{"formula": "amorphous Zn₁₉.₇Sn₁₄.₄Ga₇O₅₈.₉", "xc": "r2SCAN+rVV10", "remark": "a learned potential made the glass", "Cahill-Watson-Pohl minimum thermal conductivity at T = 300 K [W/m·K]": 0.96, "high-temperature minimum thermal conductivity (Cahill model) [W/m·K]": 1.1, "longitudinal sound velocity [km s⁻¹]": 5.13, "transverse acoustic velocity [km s⁻¹]": 2.58}
{"formula": "amorphous Si63Ba37 oxynitride with 51% N", "xc": "r2SCAN+rVV10", "remark": "a learned potential made the glass", "average Born effective charge of Ba [e]": 2.68, "average Born effective charge of N [e]": -2.36, "average Born effective charge of O [e]": -2.04, "average Born effective charge of Si [e]": 2.96}
{"formula": "amorphous Al₁₄.₂Hf₁₃.₄La₉.₇O₆₂.₇", "xc": "r2SCAN+rVV10", "remark": "a learned potential made the glass", "density [g/cc]": 6.45}
{"formula": "amorphous Si57Sr35Al8 oxynitride with 36% N", "xc": "r2SCAN with HSE06's shift", "remark": "a learned potential made the glass", "calculated Eg (Tauc) [eV]": 4.836, "n (λ = 633 nm)": 1.763}
{"formula": "amorphous ZrO₂", "case": "Yb dopant on a Zr site", "xc": "HSE06", "remark": "this method missed its lab check; a learned potential made the glass", "SD of vertical charge transition level from E_VBM across defect sites (q: 0 → -1) [eV]": 0.37, "SD of vertical charge transition level from E_VBM across defect sites (q: -2 → -1) [eV]": 0.22}
{"formula": "amorphous Hf₁₄.₁Zr₁₃.₄Al₆.₉O₆₅.₅", "xc": "r2SCAN+rVV10", "remark": "a learned potential made the glass", "density [g/cc]": 6.86}
{"formula": "amorphous Si₂₆.₅Ca₇.₇La₆.₅O₃₆.₇N₂₂.₅", "xc": "r2SCAN", "remark": "a learned potential made the glass", "static dielectric constant ε0": 11.485}
{"formula": "amorphous H40N30B20Si10 at 1.727 g/cm³", "xc": "r2SCAN+rVV10", "remark": "a learned potential made the glass", "ε∞": 3.16, "static dielectric constant ε0": 4.88}